Computed values

According to HSE06 on r2SCAN geometries, a Zn atom (bonded to 5 O; 2.71 Å from the defect) at interstitial H (charge -1; as H on metal; nearest metals Zn at 1.7 Å, Ga at 1.8 Å, Zn at 2.7 Å, Ga at 2.9 Å and Zn at 3.0 Å) in a-InGaZnO4 (remark: such values missed their lab check; a learned potential made the glass; usually not the lowest form at this charge; the sign means little, as η is near 1) has a nuclear quadrupole coupling constant C_Q of ⁶⁷Zn of -19.0 MHz.
According to harmonic transition-state theory on rev-vdW-DF2, the reaction of adsorbed TaCl5 with adsorbed Si to form adsorbed TaCl4 and adsorbed SiCl on the Si-terminated (10-12) facet of TaSi2 (remark: this method missed its lab check on barriers; the barrier may be far too high, as the path may not begin at the reactant's lowest pose) has a log10 of the forward rate constant in s⁻¹ at 200 °C, per site at unit coverages of 3.2, a log10 of the forward rate constant in s⁻¹ at 300 °C, per site at unit coverages of 5.0, a log10 of the forward rate constant in s⁻¹ at 400 °C, per site at unit coverages of 6.3 and a base-10 logarithm of the per-site reverse rate constant in s⁻¹ at 300 °C and unit coverages of 1.1.
At the RPBE//r2SCAN+rVV10 level, the reaction C2H5* → H* + C2H4(g) (β-hydride elimination; the group's β H atom goes to a surface As atom that is bonded to its site) at the two atoms of one dimer (As-C2H5 and bare As) on otherwise clean GaAs(001)-c(4×4)β (site: central dimer of a block, cell area: 1.28 nm²) (remark: not checked against measurements; a higher saddle may lie on the way; a lower path may exist; the saddle covers only part of the step) shows a barrier height of 1.66 eV.
At the CCSD(T)//ωB97X-D3(BJ) level, the gas-phase ion-pair formation e⁻ + InMe(NHMe) → InMe⁻ + NHMe⁺ (rearranged) + e⁻ (remark: not checked against measurements) shows a thermodynamic energy threshold E_thr at 0 K of 7.11 eV.